Simulation summary

compound, symmetry, theory, result
LiVO2Cl2, P21, r²SCAN shifted to the HSE06 gap, zero-frequency electronic refractive index 2.15; electronic dielectric constant 4.64; n(589 nm) 2.38; birefringence in the long-wavelength limit 0.341; optical birefringence at 589 nm 0.642; optical absorption edge at 1 μm⁻¹ (direct transitions only) 2.66 eV
NpCe₂Cs₂S₆, C2/m, r²SCAN+rVV10 shifted to the HSE06 gap, zero-frequency electronic refractive index 2.07; electronic dielectric constant 4.28; n(589 nm) 2.29; birefringence in the long-wavelength limit 0.225; optical birefringence at 589 nm 0.467; optical absorption edge at 1 μm⁻¹ (direct transitions only) 2.40 eV
C₁₄H₁₂O₄, P1̄, r²SCAN+rVV10 shifted to the HSE06 gap, zero-frequency electronic refractive index 1.83; electronic dielectric constant 3.34; n(589 nm) 1.90; birefringence in the long-wavelength limit 0.472; optical birefringence at 589 nm 0.580; reciprocal dispersive power 13
InRbPo₂, I4/mcm, r²SCAN shifted to the HSE06 gap + spin-orbit coupling, zero-frequency electronic refractive index 3.00; electronic dielectric constant 9.01; n(589 nm) 3.24; birefringence in the long-wavelength limit 0.496; optical birefringence at 589 nm 0.803; optical absorption edge at 1 μm⁻¹ (direct transitions only) 1.35 eV